r2SCAN-D4//PBE0-D3(BJ) gives the gas-phase reaction [IrCl(PF3)2]2 → 2 IrCl(PF3)2 (remark: not checked against measurements) a dissociation enthalpy at 298 K of 205.8 kJ/mol.